Relaxed structures from a DFT study of these cases:
- an As vacancy with added F near the interface of Al2O3 on Ga-terminated GaAs(001)
- an As vacancy near the interface of Al2O3 on Ga-terminated GaAs(001)

They can include metastable forms and reference structures, such as a clean host or a free molecule. Learned potentials proposed many of the starting structures, and made any amorphous part.

A periodic cell (Al56As48FGa56H2O95, charge +1), relaxed in r2SCAN:
258
Lattice="11.3358 0 0 0 11.3358 0 -0.0466 0.1965 31.2178" pbc="T T T"
Ga 8.645 8.711 0.141
Ga 8.147 2.758 0.25
Ga 2.562 8.83 0.224
O 1.706 4.099 0.257
Ga 5.775 5.523 0.302
Ga 0.111 11.262 0.289
Ga 5.257 0.484 0.486
Ga 2.847 2.914 0.971
As 9.799 4.311 1.368
As 1.241 7.165 1.462
As 7.039 7.295 1.459
As 4.082 10.072 1.697
As 9.868 10.075 1.718
As 1.312 1.347 1.887
As 6.948 1.482 1.871
As 4.348 4.464 1.93
Ga 8.442 5.781 2.869
Ga 11.208 2.983 2.96
Ga 2.675 5.856 3.014
Ga 11.264 8.548 3.018
Ga 5.588 8.622 2.981
Ga 8.432 0.063 3.175
Ga 2.751 0.028 3.27
Ga 5.682 2.998 3.304
As 1.307 4.366 4.433
As 9.828 7.143 4.429
As 4.144 7.24 4.444
As 9.836 1.58 4.483
As 7.114 4.494 4.516
As 1.276 9.941 4.548
As 6.981 9.974 4.511
As 4.168 1.537 4.573
Ga 5.593 0.105 5.921
Ga 11.229 0.106 5.896
Ga 2.713 2.965 5.912
Ga 8.479 3.036 5.883
Ga 5.579 5.829 5.877
Ga 11.251 5.768 5.883
Ga 2.725 8.579 5.915
Ga 8.423 8.555 5.885
As 6.994 1.649 7.226
As 1.312 1.512 7.329
As 4.166 4.394 7.296
As 1.32 7.178 7.344
As 4.113 10.038 7.297
As 9.814 10.008 7.322
As 9.869 4.37 7.364
As 7.008 7.188 7.363
Ga 8.443 0.27 8.571
Ga 5.574 2.978 8.723
Ga 2.763 5.777 8.74
Ga 5.474 8.569 8.673
Ga 2.725 0.094 8.753
Ga 11.246 2.91 8.766
Ga 8.417 5.738 8.784
Ga 11.261 8.618 8.777
As 6.689 10.387 9.799
As 4.189 1.504 10.136
As 1.407 4.283 10.124
As 9.835 1.468 10.192
As 7.012 4.316 10.202
As 9.956 7.059 10.18
As 4.164 7.185 10.201
As 1.363 9.996 10.218
F 8.117 9.392 10.517
Ga 11.29 0.074 11.634
Ga 2.767 2.892 11.571
Ga 8.412 2.859 11.62
Ga 0.051 5.67 11.567
Ga 5.612 5.769 11.592
Ga 5.57 0.15 11.667
Ga 2.768 8.577 11.68
Ga 8.802 8.248 11.937
As 4.166 4.324 12.943
As 9.911 4.285 12.927
As 1.381 1.514 13.042
As 7.028 1.446 13.113
As 1.354 7.098 13.065
As 6.969 7.206 13.078
As 4.255 10.006 13.054
As 9.972 9.967 13.148
Ga 8.499 5.708 14.274
Ga 2.896 0.154 14.442
Ga 5.503 2.932 14.408
Ga 11.29 2.961 14.45
Ga 2.806 5.673 14.456
Ga 8.438 11.278 14.534
Ga 0.05 8.557 14.576
Ga 5.552 8.604 14.64
As 7.003 4.41 15.596
As 9.889 1.466 15.804
As 9.848 7.019 15.831
As 1.636 9.961 15.816
As 4.011 7.165 15.908
As 4.13 1.638 15.987
As 1.371 4.298 15.958
As 7.092 9.935 16.117
Ga 8.245 2.869 16.899
Ga 0.241 0.176 16.985
Ga 5.629 5.797 17.056
Ga 5.819 0.396 17.238
Ga 0.18 5.965 17.333
Ga 8.221 7.987 17.363
Ga 2.383 2.711 17.62
Ga 2.651 8.583 17.726
O 7.009 1.767 17.885
O 0.908 7.676 17.903
H 5.04 4.721 18.03
O 6.672 7.137 17.954
O 1.299 1.226 18.195
O 8.72 3.692 18.449
O 11.176 10.395 18.43
O 4.326 8.397 18.637
O 4.785 11.241 18.695
Al 11.108 8.691 18.823
O 11.265 5.078 18.927
O 9.435 7.987 18.867
O 2.837 3.881 18.998
O 2.329 9.972 19.232
Al 7.546 2.424 19.508
Al 5.822 7.612 19.547
Al 1.123 11.28 19.574
Al 10.037 3.869 19.682
Al 4.042 9.75 19.798
Al 5.208 0.793 20.121
O 6.394 3.774 20.076
Al 4.39 4.045 20.09
Al 1.39 4.75 20.136
O 4.915 6.05 20.209
O 6.922 0.758 20.317
O 9.138 2.304 20.31
O 0.348 3.163 20.348
O 1.884 6.603 20.282
O 7.341 6.904 20.404
O 6.078 9.31 20.416
Al 8.882 7.678 20.593
O -0.014 8.597 20.595
O 4.353 2.235 20.705
Al 7.242 5.191 20.809
O 10.901 11.277 20.772
O 9.054 4.911 20.857
O 1.861 0.878 21.008
Al 3.468 6.693 21.043
O 8.739 9.361 21.11
O 3.852 8.44 21.16
Al 7.334 10.497 21.2
O 4.285 11.016 21.191
O 3.077 4.653 21.272
Al 9.743 1.123 21.358
Al 0.579 7.072 21.417
Al 10.403 9.8 21.597
Al 0.903 2.205 21.673
O 0.317 5.288 21.657
Al 3.388 1.187 21.838
O 9.893 7.13 22.053
O 8.57 0.237 22.224
Al 5.019 9.274 22.263
Al 9.998 5.256 22.398
O 6.761 5.202 22.522
O 10.773 1.841 22.624
O 2.174 2.735 22.818
O 6.47 10.325 22.836
O 3.544 6.55 22.913
Al 2.978 4.482 23.033
O 1.053 7.681 23.025
O 6.04 7.868 23.031
O 6.676 2.105 23.256
O 9.026 3.849 23.311
Al 5.392 6.181 23.325
O 10.752 9.688 23.329
O 3.99 0.842 23.47
Al 7.234 3.79 23.505
O 4.628 4.369 23.614
O 3.723 9.4 23.61
Al 7.659 0.343 23.754
Al 10.65 7.616 23.834
Al 2.648 7.913 23.804
Al 9.845 2.453 24.007
O 10.639 5.82 24.03
Al 7.143 8.852 24.088
O 1.492 0.688 24.283
Al 5.34 1.618 24.276
Al 0.379 10.67 24.477
Al 3.078 10.89 24.47
Al 1.541 2.569 24.617
O 2.025 4.44 24.558
O 8.246 10.186 24.563
O 8.771 7.805 24.679
O 8.758 1.393 24.84
O 11.16 3.08 24.965
O 1.758 9.688 25.025
O 5.293 6.281 25.079
O 6.421 0.494 25.21
O 6.814 4.21 25.15
Al 5.002 4.451 25.406
Al 10.869 4.8 25.403
O 4.681 2.645 25.518
O 2.322 7.18 25.477
Al 9.478 9.385 25.505
O 11.014 8.17 25.577
O 6.11 8.954 25.619
O 10.602 10.783 25.826
Al 2.241 5.458 26.018
O 3.984 11.39 25.951
Al 1.329 8.46 26.24
O 9.387 5.128 26.331
Al 5.846 7.334 26.34
Al 7.787 1.155 26.418
O 2.031 2.307 26.378
Al 5.646 10.52 26.374
Al 8.957 7.096 26.498
Al 3.705 1.73 26.607
O 3.749 4.858 26.649
Al 7.599 4.57 26.704
O 0.624 5.23 26.742
O 7.334 6.503 26.815
O 7.922 2.786 27.039
O 8.864 8.91 27.093
O 4.6 7.231 27.579
Al 10.535 11.096 27.553
O 6.671 11.5 27.616
O 9.069 0.689 27.806
Al 0.862 2.304 27.773
O 6.048 4.526 27.794
O 2.086 9.014 27.762
O 4.833 9.833 27.857
O 0.7 0.559 28.018
O 10.673 3.165 27.991
O 9.943 6.918 27.992
Al 10.4 5.176 28.094
O 4.351 1.684 28.223
Al 4.507 5.535 28.256
Al 9.012 2.66 28.429
Al 3.745 8.535 28.396
O 11.004 9.702 28.504
O 8.632 4.518 28.756
Al 9.651 8.55 28.753
Al 4.834 11.317 28.769
Al 1.421 10.358 28.908
O 1.853 2.839 29.128
O 3.052 5.368 29.142
Al 7.688 11.464 29.213
Al 6.954 4.874 29.28
O 3.023 11.292 29.293
Al 3.133 1.721 29.532
O 0.102 5.356 29.576
O 5.695 6.061 29.713
O 8.417 9.849 29.701
Al 1.71 4.578 29.795
O 8.279 1.856 29.879
O 3.516 8.471 30.078
O 6.006 11.456 30.09
H 10.753 0.962 30.373
O 9.772 7.733 30.464
O 1.163 10.149 30.696
O 6.887 4.238 30.918
O 3.931 1.981 31.058
Ga 10.848 6.27 31.121

A periodic cell (Al56As48FGa56H2O95, net moment 1 μB), relaxed in r2SCAN:
258
Lattice="11.3358 0 0 0 11.3358 0 -0.0466 0.1965 31.2178" pbc="T T T"
Ga 8.659 8.696 0.161
Ga 2.57 8.818 0.233
Ga 8.162 2.742 0.261
O 1.729 4.085 0.252
Ga 5.791 5.501 0.325
Ga 0.125 11.251 0.312
Ga 5.269 0.467 0.489
Ga 2.861 2.902 0.985
As 9.813 4.294 1.372
As 1.252 7.149 1.462
As 7.061 7.263 1.484
As 4.105 10.051 1.694
As 9.892 10.054 1.738
As 1.334 1.329 1.909
As 6.968 1.449 1.868
As 4.366 4.44 1.955
Ga 8.462 5.738 2.916
Ga 11.216 2.971 2.977
Ga 2.68 5.843 3.025
Ga 5.608 8.605 3.005
Ga 11.294 8.526 3.051
Ga 8.448 0.037 3.201
Ga 5.701 2.952 3.319
Ga 2.792 11.342 3.284
As 1.324 4.346 4.44
As 9.844 7.126 4.443
As 4.145 7.22 4.442
As 9.848 1.574 4.487
As 7.129 4.419 4.549
As 6.999 9.951 4.532
As 4.2 1.504 4.606
As 1.332 9.923 4.565
Ga 11.274 0.117 5.884
Ga 2.733 2.944 5.936
Ga 11.266 5.747 5.904
Ga 5.564 5.781 5.865
Ga 5.623 0.073 5.986
Ga 8.473 2.953 5.971
Ga 8.441 8.531 5.951
Ga 2.782 8.573 5.975
As 1.342 1.503 7.341
As 4.18 4.356 7.309
As 6.957 7.124 7.312
As 9.89 10.039 7.27
As 7.045 1.522 7.361
As 9.877 4.351 7.378
As 1.346 7.156 7.353
As 4.188 9.999 7.381
Ga 2.761 0.084 8.786
Ga 5.595 2.94 8.76
Ga 11.266 2.908 8.786
Ga 2.785 5.762 8.765
Ga 8.429 5.785 8.78
Ga 5.646 8.595 8.791
F 8.439 8.58 8.751
Ga 11.234 8.597 8.767
Ga 8.458 11.383 8.752
As 1.377 4.323 10.148
As 4.187 1.511 10.175
As 9.85 1.477 10.198
As 7.019 4.333 10.203
As 9.889 7.136 10.218
As 4.178 7.197 10.196
As 1.353 9.995 10.214
As 7.004 10.066 10.209
Ga 5.615 0.113 11.618
Ga 2.752 2.912 11.574
Ga 8.403 2.864 11.63
Ga -0.015 5.739 11.575
Ga 5.606 5.79 11.614
Ga 8.437 8.603 11.569
Ga 11.282 0.09 11.651
Ga 2.773 8.591 11.68
As 9.901 4.298 12.932
As 1.374 1.531 13.048
As 4.147 4.346 12.951
As 6.99 7.258 13.031
As 4.244 10.04 13.05
As 9.868 9.97 13.043
As 6.987 1.472 13.115
As 1.342 7.12 13.06
Ga 8.489 5.762 14.239
Ga 2.875 0.162 14.449
Ga 5.487 2.958 14.417
Ga 11.273 2.972 14.453
Ga 2.785 5.701 14.462
Ga 11.305 8.588 14.495
Ga 8.43 11.312 14.497
Ga 5.548 8.607 14.592
As 6.993 4.453 15.577
As 9.867 1.483 15.806
As 9.835 7.045 15.819
As 1.574 9.965 15.78
As 4.012 7.19 15.899
As 4.114 1.65 15.992
As 1.357 4.311 15.958
As 7.083 9.953 16.086
Ga 8.22 2.897 16.889
Ga 0.217 0.19 16.982
Ga 5.626 5.817 17.055
Ga 5.812 0.4 17.225
Ga 0.161 5.979 17.323
Ga 8.209 8.019 17.348
Ga 2.376 2.721 17.611
Ga 2.645 8.585 17.694
O 6.99 1.786 17.883
O 0.904 7.68 17.905
H 5.034 4.748 18.044
O 6.67 7.155 17.958
O 1.285 1.236 18.193
O 11.165 10.406 18.433
O 8.704 3.702 18.451
O 4.316 8.398 18.643
O 4.785 11.235 18.691
Al 11.104 8.699 18.815
O 11.253 5.09 18.926
O 9.429 8 18.864
O 2.824 3.889 19.002
O 2.319 9.982 19.219
Al 7.543 2.436 19.499
Al 5.82 7.622 19.544
Al 1.117 11.29 19.561
Al 10.029 3.878 19.675
Al 4.025 9.754 19.789
Al 5.208 0.794 20.11
O 6.389 3.782 20.081
Al 4.386 4.052 20.082
Al 1.385 4.756 20.125
O 4.919 6.062 20.218
O 6.92 0.76 20.315
O 9.133 2.31 20.306
O 0.341 3.171 20.345
O 1.883 6.605 20.281
O 7.341 6.913 20.407
O 6.075 9.312 20.43
Al 8.882 7.688 20.585
O -0.016 8.602 20.591
O 4.351 2.237 20.694
Al 7.236 5.2 20.809
O 10.899 11.285 20.773
O 9.049 4.915 20.859
O 1.859 0.885 21.003
Al 3.467 6.699 21.041
O 8.738 9.369 21.112
O 3.836 8.45 21.163
Al 7.333 10.504 21.2
O 4.282 11.02 21.186
O 3.082 4.659 21.273
Al 9.74 1.131 21.354
Al 0.578 7.077 21.412
Al 10.405 9.805 21.592
Al 0.901 2.213 21.667
O 0.316 5.293 21.655
Al 3.388 1.19 21.828
O 9.892 7.136 22.05
O 8.569 0.246 22.224
Al 5.02 9.281 22.251
Al 9.997 5.261 22.394
O 6.761 5.209 22.525
O 10.772 1.849 22.62
O 2.171 2.742 22.816
O 6.471 10.332 22.838
O 3.545 6.556 22.914
Al 2.979 4.487 23.032
O 1.054 7.685 23.021
O 6.038 7.875 23.029
O 6.676 2.112 23.257
O 9.025 3.854 23.312
Al 5.391 6.188 23.323
O 10.753 9.693 23.324
O 3.989 0.851 23.464
Al 7.234 3.796 23.507
O 4.63 4.373 23.616
O 3.726 9.407 23.608
Al 7.659 0.347 23.753
Al 10.649 7.62 23.829
Al 2.648 7.92 23.8
Al 9.845 2.457 24.004
O 10.639 5.824 24.027
Al 7.14 8.858 24.085
O 1.492 0.691 24.28
Al 5.339 1.622 24.275
Al 0.379 10.672 24.474
Al 3.079 10.895 24.465
Al 1.542 2.573 24.614
O 2.027 4.444 24.558
O 8.247 10.19 24.564
O 8.772 7.808 24.678
O 8.762 1.394 24.838
O 11.161 3.084 24.962
O 1.76 9.689 25.02
O 5.298 6.286 25.077
O 6.421 0.497 25.207
O 6.818 4.213 25.154
Al 5.007 4.455 25.407
Al 10.872 4.804 25.401
O 4.683 2.648 25.52
O 2.324 7.183 25.474
Al 9.478 9.385 25.506
O 11.016 8.171 25.573
O 6.112 8.956 25.619
O 10.606 10.78 25.825
O 3.985 11.394 25.945
Al 2.245 5.461 26.02
Al 1.33 8.462 26.237
O 9.39 5.129 26.328
Al 5.852 7.335 26.341
Al 7.793 1.15 26.418
O 2.031 2.307 26.376
Al 5.649 10.524 26.374
Al 8.961 7.096 26.5
Al 3.707 1.732 26.608
O 3.755 4.862 26.646
Al 7.604 4.569 26.712
O 0.626 5.233 26.74
O 7.338 6.504 26.816
O 7.924 2.782 27.037
O 8.867 8.909 27.095
O 4.611 7.231 27.583
Al 10.541 11.091 27.554
O 6.684 11.49 27.608
O 9.078 0.687 27.8
Al 0.864 2.301 27.774
O 6.049 4.525 27.794
O 2.088 9.014 27.757
O 4.83 9.835 27.85
O 0.704 0.555 28.018
O 10.675 3.162 27.988
O 9.947 6.917 27.992
Al 10.402 5.174 28.098
O 4.353 1.678 28.223
Al 4.508 5.536 28.262
Al 9.015 2.653 28.428
Al 3.745 8.533 28.392
O 11.008 9.697 28.503
O 8.627 4.515 28.744
Al 9.653 8.548 28.763
Al 4.826 11.31 28.775
Al 1.423 10.351 28.917
O 1.862 2.838 29.122
O 3.032 5.383 29.117
Al 7.692 11.454 29.217
Al 6.95 4.858 29.288
O 3.021 11.291 29.293
Al 3.137 1.719 29.539
O 0.1 5.345 29.579
O 5.684 6.035 29.728
O 8.424 9.841 29.708
Al 1.713 4.577 29.796
O 8.283 1.847 29.874
O 3.516 8.477 30.07
O 6.011 11.446 30.082
H 10.77 0.951 30.391
O 9.777 7.724 30.464
O 1.169 10.138 30.7
O 6.898 4.219 30.921
O 3.944 1.971 31.058
Ga 10.852 6.261 31.133

A periodic cell (Al56As48FGa56H2O95, charge -1), relaxed in r2SCAN:
258
Lattice="11.3358 0 0 0 11.3358 0 -0.0466 0.1965 31.2178" pbc="T T T"
O 1.742 4.09 0.242
Ga 8.664 8.698 0.168
Ga 2.57 8.819 0.24
Ga 8.165 2.745 0.27
Ga 5.794 5.502 0.334
Ga 0.128 11.256 0.319
Ga 5.27 0.469 0.495
Ga 2.864 2.907 0.989
As 9.816 4.295 1.378
As 1.254 7.15 1.467
As 7.064 7.265 1.487
As 4.108 10.051 1.696
As 9.894 10.058 1.741
As 1.337 1.334 1.912
As 6.97 1.448 1.871
As 4.369 4.441 1.962
Ga 8.464 5.739 2.928
Ga 11.218 2.97 2.989
Ga 2.684 5.844 3.038
Ga 5.609 8.606 3.014
Ga 11.295 8.528 3.06
Ga 8.449 0.038 3.212
Ga 5.704 2.951 3.328
Ga 2.793 11.343 3.289
As 1.326 4.346 4.449
As 9.849 1.575 4.495
As 9.844 7.127 4.45
As 4.147 7.222 4.451
As 7 9.951 4.539
As 4.201 1.503 4.611
As 7.129 4.419 4.556
As 1.333 9.926 4.57
Ga 11.278 0.119 5.892
Ga 2.735 2.942 5.943
Ga 11.267 5.747 5.911
Ga 5.564 5.777 5.873
Ga 5.622 0.073 5.992
Ga 8.474 2.952 5.98
Ga 8.44 8.532 5.96
Ga 2.781 8.575 5.982
As 4.18 4.354 7.319
As 6.956 7.122 7.319
As 9.893 10.041 7.277
As 1.344 1.504 7.351
As 7.044 1.521 7.37
As 9.878 4.352 7.386
As 1.345 7.156 7.361
As 4.189 9.998 7.39
F 8.45 8.571 8.723
Ga 2.762 0.082 8.788
Ga 5.593 2.936 8.763
Ga 11.266 2.909 8.787
Ga 2.783 5.762 8.766
Ga 8.429 5.785 8.78
Ga 5.646 8.592 8.791
Ga 11.233 8.597 8.768
Ga 8.46 11.381 8.75
As 4.186 1.508 10.186
As 9.849 1.476 10.203
As 1.376 4.324 10.157
As 7.017 4.332 10.208
As 9.889 7.135 10.225
As 4.178 7.195 10.202
As 1.353 9.994 10.221
As 7.008 10.062 10.213
Ga 5.617 0.106 11.61
Ga 11.283 0.091 11.644
Ga 2.751 2.911 11.567
Ga 8.402 2.862 11.622
Ga -0.017 5.739 11.572
Ga 5.606 5.787 11.608
Ga 8.438 8.601 11.562
Ga 2.773 8.589 11.675
As 9.896 4.297 12.936
As 4.147 4.343 12.954
As 6.99 7.256 13.034
As 9.868 9.969 13.045
As 1.374 1.531 13.052
As 6.985 1.469 13.115
As 1.34 7.119 13.065
As 4.243 10.039 13.055
Ga 8.485 5.761 14.23
Ga 2.874 0.162 14.437
Ga 5.489 2.955 14.405
Ga 11.269 2.968 14.443
Ga 2.781 5.696 14.449
Ga 11.305 8.589 14.486
Ga 8.43 11.312 14.485
Ga 5.548 8.603 14.583
As 6.994 4.448 15.58
As 9.863 1.481 15.808
As 9.832 7.044 15.818
As 1.574 9.97 15.781
As 4.014 7.176 15.901
As 4.115 1.649 15.991
As 1.353 4.309 15.956
As 7.084 9.954 16.084
Ga 8.218 2.892 16.883
Ga 0.216 0.19 16.974
Ga 5.629 5.81 17.051
Ga 5.808 0.396 17.213
Ga 0.158 5.976 17.312
Ga 8.211 8.024 17.337
Ga 2.377 2.723 17.595
Ga 2.659 8.563 17.651
O 6.983 1.784 17.89
O 0.911 7.674 17.903
O 6.675 7.155 17.959
H 5.042 4.746 18.061
O 1.282 1.242 18.192
O 11.16 10.41 18.434
O 8.703 3.695 18.454
O 4.317 8.396 18.648
O 4.787 11.222 18.688
Al 11.116 8.701 18.805
O 11.252 5.091 18.925
O 9.437 8.005 18.861
O 2.819 3.889 19.002
O 2.309 9.986 19.224
Al 7.546 2.44 19.495
Al 5.827 7.627 19.536
Al 1.117 11.297 19.552
Al 10.029 3.88 19.672
Al 4.004 9.753 19.781
Al 5.215 0.786 20.097
O 6.393 3.784 20.087
Al 4.391 4.05 20.067
Al 1.387 4.754 20.112
O 4.934 6.071 20.225
O 6.926 0.755 20.318
O 9.132 2.314 20.315
O 0.34 3.172 20.348
O 1.89 6.6 20.278
O 7.351 6.918 20.407
O 6.081 9.307 20.446
Al 8.891 7.693 20.576
O -0.01 8.6 20.587
O 4.358 2.231 20.681
Al 7.237 5.207 20.807
O 10.904 11.29 20.776
O 9.051 4.918 20.86
O 1.862 0.89 21.004
Al 3.474 6.7 21.035
O 8.746 9.372 21.114
O 3.827 8.454 21.166
Al 7.34 10.505 21.201
O 4.287 11.017 21.183
O 3.098 4.66 21.27
Al 9.744 1.134 21.355
Al 0.586 7.077 21.406
Al 10.415 9.806 21.585
Al 0.905 2.216 21.667
O 0.322 5.295 21.655
Al 3.398 1.187 21.816
O 9.896 7.14 22.05
O 8.573 0.25 22.228
Al 5.025 9.286 22.236
Al 10.002 5.266 22.39
O 6.767 5.216 22.527
O 10.777 1.85 22.623
O 2.17 2.752 22.817
O 6.476 10.336 22.842
O 3.55 6.557 22.912
Al 2.985 4.492 23.027
O 1.059 7.689 23.017
O 6.039 7.88 23.03
O 6.68 2.119 23.258
O 9.03 3.86 23.313
Al 5.395 6.193 23.32
O 10.758 9.697 23.32
O 3.992 0.86 23.458
Al 7.239 3.804 23.507
O 4.635 4.376 23.618
O 3.732 9.414 23.604
Al 7.662 0.353 23.753
Al 10.654 7.625 23.822
Al 2.656 7.926 23.791
Al 9.849 2.462 24.003
O 10.643 5.829 24.025
Al 7.139 8.868 24.082
O 1.495 0.697 24.278
Al 5.341 1.629 24.272
Al 0.383 10.678 24.469
Al 3.084 10.901 24.458
Al 1.546 2.582 24.61
O 2.032 4.452 24.557
O 8.249 10.196 24.567
O 8.775 7.814 24.677
O 8.766 1.399 24.838
O 11.164 3.09 24.962
O 1.763 9.696 25.014
O 5.303 6.291 25.075
O 6.423 0.504 25.205
O 6.824 4.219 25.155
Al 5.013 4.46 25.407
Al 10.875 4.81 25.399
O 4.687 2.653 25.52
O 2.33 7.19 25.469
Al 9.482 9.389 25.503
O 11.021 8.175 25.567
O 6.114 8.963 25.619
O 10.611 10.784 25.821
O 3.987 11.4 25.94
Al 2.249 5.468 26.019
Al 1.335 8.469 26.229
O 9.393 5.135 26.326
Al 5.856 7.341 26.338
Al 7.798 1.152 26.417
O 2.034 2.312 26.372
Al 5.652 10.531 26.374
Al 8.963 7.102 26.498
Al 3.708 1.735 26.606
O 3.759 4.869 26.642
Al 7.609 4.573 26.717
O 0.629 5.24 26.737
O 7.34 6.51 26.816
O 7.924 2.784 27.035
O 8.873 8.914 27.093
O 4.616 7.239 27.581
Al 10.545 11.094 27.551
O 6.693 11.491 27.604
O 9.085 0.694 27.795
Al 0.866 2.305 27.771
O 6.048 4.53 27.791
O 2.089 9.021 27.75
O 4.829 9.842 27.847
O 0.707 0.56 28.013
O 10.675 3.166 27.985
O 9.949 6.922 27.989
Al 10.401 5.18 28.098
O 4.354 1.68 28.221
Al 4.507 5.544 28.261
Al 9.016 2.653 28.427
Al 3.744 8.539 28.389
O 11.01 9.701 28.501
O 8.622 4.519 28.733
Al 9.654 8.553 28.767
Al 4.82 11.312 28.781
Al 1.423 10.353 28.921
O 1.866 2.847 29.113
O 3.017 5.404 29.094
Al 7.691 11.457 29.22
Al 6.945 4.857 29.289
O 3.017 11.297 29.29
Al 3.136 1.725 29.539
O 0.096 5.347 29.579
O 5.674 6.027 29.731
O 8.427 9.844 29.706
Al 1.712 4.586 29.789
O 8.282 1.849 29.871
O 3.511 8.49 30.064
O 6.01 11.448 30.079
H 10.777 0.951 30.388
O 9.78 7.727 30.461
O 1.17 10.14 30.7
O 6.902 4.219 30.92
O 3.948 1.975 31.054
Ga 10.854 6.262 31.143
